The (100) surface of Cs2MoOF5 (I4mm) (6.4 Å film) was studied in r2SCAN, where its surface energy equals 0.14 J/m2.
Within mBEEF, the (112̄0) surface of BeCdZnTe₃ (P3m1) (6.4 Å thick film) (remark: doubtful: it includes the strain energy of another functional's geometry) is found to have a surface energy of 0.22 J/m2.
The (001) surface of CrB-type yttrium monosilicide (11.4 Å thick film) was studied in LDA (remark: doubtful: it includes the strain energy of another functional's geometry), where its surface energy equals 1.53 J/m2.
Within r2SCAN, the (010) surface of ZnVO₃ (Cmcm) (10.2 Å thick film) is found to have a surface energy of 0.81 J/m2.
The (100) surface of LaIrAl₃ (I4mm) (10.7 Å thick film) was studied in MACE-MPA-0 (machine-learned potential), where its surface energy equals 1.21 J/m2.
Within LDA, the (101̄0) surface of ScTiIr (P6̄2m) (9.4 Å thick film) (remark: doubtful: it includes the strain energy of another functional's geometry) is found to have a surface energy of 2.51 J/m2.
The (110) surface of MnCu₃Al₄ (P4/mmm) (8.2 Å thick film) was studied in r2SCAN, where its surface energy equals 1.23 J/m2.
The (100) surface of BaSn2Ge2 (I4/mmm) (9.8 Å film) was studied in PET-OMat-S (machine-learned potential), where its surface energy equals 0.32 J/m2.
Within PBEsol+D3(BJ), the (100) surface of AgPb₂ClBr₄ (C2/m) (11.9 Å thick film) (remark: doubtful: it includes the strain energy of another functional's geometry) is found to have a surface energy of 0.61 J/m2.
The (100) surface of Cs₂ReFBr₅ (I4mm) (7.5 Å thick film) was studied in HSE06 (remark: not the ground state), where its surface energy equals 0.07 J/m2.
The (110) surface of Ca₂MgAu (P4/mmm) (5.1 Å thick film) was studied in r2SCAN, where its surface energy equals 0.60 J/m2.
Within HSE06, the (001) surface of Ti₅C₄O (Immm) (7.6 Å thick film) (remark: doubtful: it includes the strain energy of another functional's geometry) is found to have a surface energy of 3.65 J/m2.
Within LDA, the (110) surface of Zr₄TiZn (P4/mmm) (8.7 Å thick film) (remark: doubtful: it includes the strain energy of another functional's geometry) is found to have a surface energy of 1.91 J/m2.
Within r2SCAN, the (101̄1) surface of Ca₄Au₂Ge (R3̄m) (4.3 Å thick film) is found to have a surface energy of 0.74 J/m2.
Within MS0, the (111) surface of L12 PuPd₃ (Pm3̄m) (4.7 Å thick film) (remark: doubtful: it includes the strain energy of another functional's geometry) is found to have a surface energy of 1.43 J/m2.
Within SG4, the (100) surface of Au2Zn3 (Fdd2) (4.6 Å film) (remark: doubtful: it includes the strain energy of another functional's geometry) is found to have a surface energy of 0.91 J/m2.
The (010) surface of Au₂Ag₃ (Fdd2) (10.5 Å thick film) was studied in r2SCAN (remark: doubtful: the cells may differ in a second way, such as a distortion that only some of them made, so their differences needn't come from the stated change), where its surface energy equals 0.93 J/m2.
Within PBEsol, the (101̄0) surface of NbCo₂ (P6₃/mmc) (8.2 Å thick film) is found to have a surface energy of 2.96 J/m2.
The (100) surface of Ni₄ZnO₅ (C2/m) (8.5 Å thick film) was studied in PBEsol (remark: not the ground state; doubtful), where its surface energy equals 0.46 J/m2.
The (100) surface of cesium tetrafluoroarsenite (C2) (19.0 Å thick film) was studied in r²SCAN+SOC (remark: doubtful: it includes the strain energy of another functional's geometry), where its surface energy equals 0.10 J/m2.
The (101̄0) surface of ordered ZrNi₂In₀.₅Ga₀.₅ (P3̄m1) (3.6 Å thick film) was studied in vdW-DF2 (remark: doubtful: it includes the strain energy of another functional's geometry), where its surface energy equals 1.68 J/m2.
Within r²SCAN+SOC, the (101̄0) surface of HfAu₂Al (P6₃/mmc) (3.8 Å thick film) (remark: doubtful: it includes the strain energy of another functional's geometry) is found to have a surface energy of 1.87 J/m2.
The (010) surface of HfPd₆Zn₅ (Cmmm) (18.1 Å thick film) was studied in PBEsol, where its surface energy equals 1.63 J/m2.
The (101̄0) surface of HfNiGe (P6₃mc) (3.5 Å thick film) was studied in SevenNet-0 (machine-learned potential), where its surface energy equals 1.84 J/m2.